Calculated properties

| crystal | space group | system | theory | remark | surface formation energy [J/m²] |
|---|---|---|---|---|---|
| pyrochlore Ti2Y2O7 | - | (110)-oriented surface | r2SCAN | - | 1.30 |
| NbCuF6 | P42/mcm, tetragonal | (103)-oriented surface | r²SCAN+rVV10 | perhaps lowered by a distortion | 0.30 |
| SnCa2S4 | Pnma, orthorhombic | (010)-oriented surface | r²SCAN+rVV10 | - | 0.74 |
| Cd2Ge2Sb3P | C2, monoclinic | (110)-oriented surface | r²SCAN+rVV10 | - | 0.65 |
| AlFeHf | Cmcm, orthorhombic | (011)-oriented surface | r2SCAN | - | 2.31 |
| AlPdHo | P-62m, hexagonal | (11-20)-oriented surface | r2SCAN | - | 1.42 |
| OsMn3V4 | Pmmm, orthorhombic | (010)-oriented surface | r2SCAN | - | 2.40 |
| HfPdAs | P-62m | (10-10) surface | r2SCAN | - | 1.33 |
| BaMnF4 | Cmc21 | (061) surface | r²SCAN+U | - | 0.52 |
| Ta2MgSr3O9 | P-3m1, trigonal | (01-11)-oriented surface | r2SCAN | - | 1.32 |
| Cu4Te3S | Pmn21, orthorhombic | (111)-oriented surface | r²SCAN+rVV10 | - | 0.50 |
| Zr3S | P42/n | (101) surface | r2SCAN | - | 1.63 |
| SnSr2 | Pnma, orthorhombic | (102)-oriented surface | r2SCAN | - | 0.64 |
| InMg2 | P-62m, hexagonal | (11-21)-oriented surface | r2SCAN | - | 0.62 |
| VGe2 | P6222 | (11-21) surface | r2SCAN | - | 1.22 |
| chalcopyrite ZnGeSb2 | - | (001)-oriented surface | r2SCAN | may be polar | 0.64 |